[scalar-relativistic r2SCAN] isolated H⁰–Br⁰ atom pair, lowest electronic state found, the interaction energy over the bare nuclei's repulsion (remark: not checked against measurements): Coulomb screening factor for atoms 0.25 Å apart = 0.222, Coulomb screening factor for atoms 0.3 Å apart = 0.176, Coulomb screening factor for atoms 0.35 Å apart = 0.143, Coulomb screening factor for atoms 0.4 Å apart = 0.118, Coulomb screening factor for atoms 0.45 Å apart = 0.0991, Coulomb screening factor for atoms 0.5 Å apart = 0.0830
[scalar-relativistic r2SCAN] isolated Xe⁰–Hg⁰ atom pair, lowest electronic state found, the interaction energy over the bare nuclei's repulsion (remark: not checked against measurements): Coulomb screening factor for atoms 0.4 Å apart = 0.0587, Coulomb screening factor for atoms 0.45 Å apart = 0.0463, Coulomb screening factor for atoms 0.5 Å apart = 0.0374, Coulomb screening factor for atoms 0.6 Å apart = 0.0252, Coulomb screening factor for atoms 0.7 Å apart = 0.0171, Coulomb screening factor for atoms 0.8 Å apart = 0.0119
[scalar-relativistic r2SCAN] isolated Sc⁰–Pt⁰ atom pair, lowest electronic state found, the interaction energy over the bare nuclei's repulsion (remark: not checked against measurements; lacks spin-orbit coupling, which matters here): Coulomb screening factor for atoms 1 Å apart = 0.00600, Coulomb screening factor for atoms 1.1 Å apart = 0.00400, Coulomb screening factor for atoms 1.2 Å apart = 0.00261, Coulomb screening factor for atoms 1.3 Å apart = 0.00164, Coulomb screening factor for atoms 1.4 Å apart = 0.000952, Coulomb screening factor for atoms 1.5 Å apart = 0.000468
[scalar-relativistic r2SCAN] isolated Ca⁰–Mn⁰ atom pair, lowest electronic state found, the interaction energy over the bare nuclei's repulsion (remark: not checked against measurements): Coulomb screening factor for atoms 0.2 Å apart = 0.263, Coulomb screening factor for atoms 0.25 Å apart = 0.205, Coulomb screening factor for atoms 0.3 Å apart = 0.160, Coulomb screening factor for atoms 0.35 Å apart = 0.125, Coulomb screening factor for atoms 0.4 Å apart = 0.0993, Coulomb screening factor for atoms 0.45 Å apart = 0.0807
[scalar-relativistic r2SCAN] isolated Hf⁰–Pb⁰ atom pair, lowest electronic state found, the interaction energy over the bare nuclei's repulsion (remark: not checked against measurements; lacks spin-orbit coupling, which matters here): Coulomb screening factor for atoms 1.2 Å apart = 0.00200, Coulomb screening factor for atoms 1.3 Å apart = 0.00144, Coulomb screening factor for atoms 1.4 Å apart = 0.00103, Coulomb screening factor for atoms 1.5 Å apart = 0.000736, Coulomb screening factor for atoms 1.6 Å apart = 0.000518, Coulomb screening factor for atoms 1.8 Å apart = 0.000238
[scalar-relativistic r2SCAN] isolated La⁰–Os⁰ atom pair, lowest electronic state found, the interaction energy over the bare nuclei's repulsion (remark: not checked against measurements): Coulomb screening factor for atoms 0.9 Å apart = 0.00737, Coulomb screening factor for atoms 1 Å apart = 0.00502
[scalar-relativistic r2SCAN] an isolated pair of neutral Cr and La atoms, lowest electronic state found, the interaction energy over the bare nuclei's repulsion (remark: not checked against measurements): Coulomb screening factor for atoms 0.7 Å apart = 0.0225, Coulomb screening factor for atoms 0.8 Å apart = 0.0158, Coulomb screening factor for atoms 0.9 Å apart = 0.0108
[scalar-relativistic r2SCAN] isolated Si⁰–Sn⁰ atom pair, lowest electronic state found, the interaction energy over the bare nuclei's repulsion (remark: not checked against measurements): Coulomb screening factor for atoms 0.25 Å apart = 0.187, Coulomb screening factor for atoms 0.3 Å apart = 0.149, Coulomb screening factor for atoms 0.35 Å apart = 0.121, Coulomb screening factor for atoms 0.4 Å apart = 0.0975, Coulomb screening factor for atoms 0.5 Å apart = 0.0650, Coulomb screening factor for atoms 0.6 Å apart = 0.0457
[scalar-relativistic r2SCAN] isolated H⁰–W⁰ atom pair, lowest electronic state found, the interaction energy over the bare nuclei's repulsion (remark: not checked against measurements; lacks spin-orbit coupling, which matters here): Coulomb screening factor for atoms 0.45 Å apart = 0.0745, Coulomb screening factor for atoms 0.5 Å apart = 0.0610, Coulomb screening factor for atoms 0.6 Å apart = 0.0411, Coulomb screening factor for atoms 0.7 Å apart = 0.0278, Coulomb screening factor for atoms 0.8 Å apart = 0.0187, Coulomb screening factor for atoms 0.9 Å apart = 0.0121
[scalar-relativistic r2SCAN] isolated Nb⁰–Tl⁰ atom pair, lowest electronic state found, the interaction energy over the bare nuclei's repulsion (remark: not checked against measurements): Coulomb screening factor for atoms 0.35 Å apart = 0.0812, Coulomb screening factor for atoms 0.4 Å apart = 0.0639, Coulomb screening factor for atoms 0.45 Å apart = 0.0502, Coulomb screening factor for atoms 0.5 Å apart = 0.0399, Coulomb screening factor for atoms 0.6 Å apart = 0.0263, Coulomb screening factor for atoms 0.7 Å apart = 0.0180
[scalar-relativistic r2SCAN] isolated Si⁰–Tl⁰ atom pair, lowest electronic state found, the interaction energy over the bare nuclei's repulsion (remark: not checked against measurements; lacks spin-orbit coupling, which matters here): Coulomb screening factor for atoms 1 Å apart = 0.00834, Coulomb screening factor for atoms 1.1 Å apart = 0.00585, Coulomb screening factor for atoms 1.2 Å apart = 0.00413, Coulomb screening factor for atoms 1.3 Å apart = 0.00293, Coulomb screening factor for atoms 1.4 Å apart = 0.00206, Coulomb screening factor for atoms 1.5 Å apart = 0.00142
[scalar-relativistic r2SCAN] isolated In⁰–Os⁰ atom pair, lowest electronic state found, the interaction energy over the bare nuclei's repulsion (remark: not checked against measurements; lacks spin-orbit coupling, which matters here): Coulomb screening factor for atoms 1.1 Å apart = 0.00374, Coulomb screening factor for atoms 1.2 Å apart = 0.00264, Coulomb screening factor for atoms 1.3 Å apart = 0.00186, Coulomb screening factor for atoms 1.4 Å apart = 0.00131, Coulomb screening factor for atoms 1.5 Å apart = 0.000916, Coulomb screening factor for atoms 1.6 Å apart = 0.000624